Simulation summary

With ωB97M-V//r²SCAN+rVV10, we obtain for the reaction O-H* + HfCp(NMe2)3 → O-Hf(C5H5)(NMe2)2* + HNMe2 (HfCp(NMe2)3 = (cyclopentadienyl)tris(dimethylamido)hafnium) at a full inhibitor layer of trimethoxy(propyl)silane (bound by Si(nPr)(OMe)3 + H* → SiC5H13O2* + CH4O; 2.8 per nm²), less one molecule per cell, on amorphous SiO2 with 4.1 OH per nm² (1.45 nm² cell) (remark: not checked against measurements; from a constrained structure, not a true saddle; one patch of a glass that a learned potential made; the slab has a lower form; the top may be a constrained point on the way into the layer) a TS energy relative to separated reactants of -0.17 eV and a change in transition-state energy due to the inhibitor (inhibited − uninhibited, most favorable site on each) of 1.54 eV. Calculations on the etch step (*N)3Si(NH2) + HF(g) + HF(g) → (*N)2SiF(NH2) + *NH + HF(g) (HF breaking the Si-N back bond, with a second HF as the proton's relay) on β-Si3N4(10-10) surface with 4.5 NH2 groups and 4.5 NH groups per nm² (1.32 nm² cell) with RPBE//r²SCAN+rVV10 (remark: r2SCAN+rVV10 missed its lab check on barriers; a higher saddle may lie on the way; a lower path may exist; the saddle covers only a later part of the step) yield a barrier height relative to the separated reactants of 0.72 eV. Calculations on the reaction MoCp2H2 → MoH(C5H5)2* + H* (MoCp2H2 = bis(cyclopentadienyl)dihydridomolybdenum) at a full inhibitor layer of aniline (bound by aniline → C6H6N* + ½ H2; 2.0 per nm²) on bare W(110) slab (1.48 nm² cell) with optB88-vdW//r²SCAN+rVV10 (remark: not checked against measurements; a spectator ligand has slipped on or left its metal; from a constrained structure, not a true saddle) yield a TS energy relative to separated reactants of 0.15 eV, an activation barrier relative to the adsorbed state of 1.36 eV and a change in transition-state energy due to the inhibitor (inhibited − uninhibited, most favorable site on each) of 4.41 eV. Calculations on the reaction Ru(EtCp)(dmpd) → C14H19Ru* + H* (by C-H scission; Ru(EtCp)(dmpd) = (2,4-dimethylpentadienyl)(ethylcyclopentadienyl)ruthenium) at a full inhibitor layer of aniline (bound by aniline → C6H6N* + ½ H2; 1.9 per nm²) on bare Ru(0001) slab (1.57 nm² cell) with r²SCAN+rVV10 (remark: not checked against measurements) yield a TS energy relative to separated reactants of -0.68 eV, an activation barrier relative to the adsorbed state of 0.41 eV, a change in transition-state energy due to the inhibitor (inhibited − uninhibited, most favorable site on each) of 0.97 eV and an adsorbed-product state energy with respect to the isolated reactants of -1.42 eV. Calculations on the reaction O-H* + Hf(MeCp)2Me(OMe) → O-Hf(MeCp)2Me* + MeOH (Hf(MeCp)2Me(OMe) = methoxo(methyl)bis(methylcyclopentadienyl)hafnium) at a full inhibitor layer of acetylacetone (enol) (bound by Hacac + OH* → C5H7O2* + H2O; 3.3 per nm²), less one molecule per cell, on amorphous HfO2 with 6.7 OH per nm² (1.19 nm² cell) with HSE06-D3(BJ)//r²SCAN+rVV10 (remark: not checked against measurements; a spectator ligand has slipped on or left its metal; one patch of a glass that a learned potential made) yield a TS energy relative to separated reactants of 1.37 eV, an activation barrier relative to the adsorbed state of 2.30 eV and a change in transition-state energy due to the inhibitor (inhibited − uninhibited, most favorable site on each) of 2.22 eV. Calculations on the reaction MoCp2H2 → C10H11Mo* + H* (by C-H scission; MoCp2H2 = bis(cyclopentadienyl)dihydridomolybdenum) at a full inhibitor layer of butanethiol (bound by BuSH → C4H9S* + ½ H2; 5.9 per nm²) on bare Mo(110) slab (1.54 nm² cell) with r²SCAN+rVV10 (remark: not checked against measurements; a structure isn't fully relaxed; from a constrained structure, not a true saddle; the inhibitors move aside, over an unknown barrier) yield a TS energy relative to separated reactants of 4.73 eV, an activation barrier relative to the adsorbed state of 5.13 eV and a change in transition-state energy due to the inhibitor (inhibited − uninhibited, most favorable site on each) of 7.82 eV. Calculations on the reaction O-H* + HfCl4 → O-HfCl3* + HCl at a full inhibitor layer of acetic acid (bound by AcOH + OH* → C2H3O2* + H2O; 4.1 per nm²), less one molecule per cell, on amorphous TiO2 with 4.1 OH per nm² (1.46 nm² cell) with HSE06-D3(BJ)//r²SCAN+rVV10 (remark: not checked against measurements; one patch of a glass that a learned potential made) yield a TS energy relative to separated reactants of -0.78 eV, an activation barrier relative to the adsorbed state of 0.57 eV, a change in transition-state energy due to the inhibitor (inhibited − uninhibited, most favorable site on each) of 0.89 eV, an adsorbed-product state energy with respect to the isolated reactants of -0.94 eV and a reaction energy between isolated reactants and isolated products of -0.60 eV. Calculations on the etch step (*Ge)GeCl3 + Cl(g) → *Ge• + GeCl4(g) (Cl• breaking the last Ge-Ge back bond; once the site has reacted with 2 Cl2) on (2×1)-reconstructed Ge(100) carrying one Cl on every dimer atom (1.28 nm² cell) with rev-vdW-DF2//r²SCAN+rVV10 (remark: r2SCAN+rVV10 missed its lab check on barriers; includes the strain of a crowded layer; semilocal DFT tends to lower or remove radicals' barriers; without the halogen atom's spin-orbit coupling) yield a TS energy relative to separated reactants of -0.23 eV.